thortveitite-type In2Si2O7, zinc on the indium site, 1 out of 6 | vdW-DF2 (remark: doubtful: it includes the strain energy of another functional's geometry) | substitution energy 1.8 eV
monoclinic Lu2ScAlO6 (No. 12), yttrium on the scandium site, 1 out of 4 | vdW-DF2 (remark: doubtful: it includes the strain energy of another functional's geometry) | substitution energy 0.8 eV
orthorhombic IrPt2Al3 (No. 69), zinc on the aluminum site (next to 4 Al, 2 Ir and 6 Pt), 1 out of 12 | MACE-MPA-0 (machine-learned potential) | substitution energy 0.7 eV
FeSi-type RuSi, lithium on the ruthenium site, 1 out of 16 | PBEsol | substitution energy 0.5 eV
tetragonal Sr2Cu3InSn4 (No. 115), zinc on the copper site (5-fold site), 1 out of 12 | r²SCAN+SOC (remark: doubtful: it includes the strain energy of another functional's geometry) | substitution energy 0.0 eV
monoclinic Pd2NiAg3Sn2 (No. 6), gold on the palladium site (site 2 of 2), 1 out of 8 | PBEsol | substitution energy 0.5 eV
monoclinic Ga2AlAs3 (No. 9), tin on the arsenic site (site 3 of 3), 1 out of 24 | r2SCAN (remark: doubtful) | substitution energy 2.1 eV
rhombohedral ordered Ba0.5Ca0.5 (No. 166), strontium on the calcium site, 1 out of 16 | rev-vdW-DF2 | substitution energy -0.1 eV
tetragonal CaZnIn5 (No. 123), gold on the zinc site, 1 out of 4 | vdW-DF3-opt2 (remark: doubtful: it includes the strain energy of another functional's geometry) | substitution energy -0.6 eV
tetragonal LiCa2NTe (No. 123), cobalt on the lithium site, 1 out of 6 | r2SCAN (remark: doubtful) | substitution energy 1.3 eV
cubic MnAl (No. 221), arsenic on the aluminum site, 1 out of 16 | r²SCAN+rVV10 | substitution energy 1.2 eV
rhombohedral Ca2RhPt3 (No. 166), gold on the platinum site, 1 out of 12 | HSE06 | substitution energy 0.8 eV